{"compound": "Sc2YGaN4", "space_group": "C2/m", "method": "vdW-DF3-opt2", "conduction-band effective mass [mₑ]": 0.33}
{"compound": "RbLiMoO4", "space_group": "I-4", "method": "EV93", "conduction-band effective mass [mₑ]": 2.65}
{"compound": "Pb3Hg2ZnS6", "space_group": "P3m1", "method": "MS0", "conduction-band effective mass [mₑ]": 0.17}
{"compound": "Tl3Ga3SeS2Te3", "space_group": "P1", "method": "HSE06+D3(BJ)", "conduction-band effective mass [mₑ]": 0.20}
{"compound": "AgSc3As2Se2", "space_group": "P-4m2", "method": "HSE06", "conduction-band effective mass [mₑ]": 1.20}
{"compound": "InGaAlN3", "space_group": "P3m1", "method": "r2SCAN", "conduction-band effective mass [mₑ]": 0.16}
{"compound": "Ga4AlAs2Sb3", "space_group": "Imm2", "method": "HSE06", "conduction-band effective mass [mₑ]": 0.06}
{"compound": "BeHgZn2Te4", "space_group": "P-4m2", "method": "r2SCAN", "conduction-band effective mass [mₑ]": 0.11}
{"compound": "Al3As2Sb", "space_group": "I-4m2", "method": "HSE06", "remark": "doubtful", "conduction-band effective mass [mₑ]": 0.34}
{"compound": "K5AuBi2", "space_group": "R-3m", "method": "r2SCAN", "conduction-band effective mass [mₑ]": 0.17}
{"compound": "GaVO4", "space_group": "I41/a", "method": "HISS", "conduction-band effective mass [mₑ]": 1.94}
{"compound": "RbNa2TaSe4", "space_group": "I-42m", "method": "PBEsol", "conduction-band effective mass [mₑ]": 0.96}